First-principles data

Crystal; Space group; Case; Functional; Remark; Result
Ca7AlMo8O32; P1; -; r2SCAN meta-GGA; -; total magnetic moment per atom 0.0 μB per atom
WAl₄(11-1) slab; Cm; -; r2SCAN meta-GGA; -; surface energy σ 1.6 J/m2
CaIrSn; Pnma; neutral Ca vacancy, Ca-rich; r2SCAN meta-GGA; -; energy of formation 3.2 eV
AgHg₂GaTe₄; I-42m; gap: HSE06, wavelength: 589, thickness: 500; r2SCAN+rVV10; -; calculated Kane parameter E_p for the transition across the lowest direct bandgap 3.32 eV
Ho₂SiI₂; R-3m; -; HSE06 hybrid DFT; 4f levels left out; calculated smallest direct gap 0.82 eV
GdSiB; P-6m2; -; r2SCAN+rVV10; -; "elongation of the Wulff polyhedron 1; Wulff shape flatness 1.005; area-averaged γ of the equilibrium crystal shape (ECS) 1.77 J/m2; 5 nm particle formation energy -0.496 eV per atom; sphericity of the Wulff shape 0.94"
Dy₅Se₇; C2/m; -; r2SCAN+rVV10; 4f moments left out; total magnetic moment per atom 0.0 μB per atom
stannite CuZn₂GaS₄; -; -; r2SCAN meta-GGA; -; lowest energy change on exchanging the positions of two dissimilar atoms 0.30 eV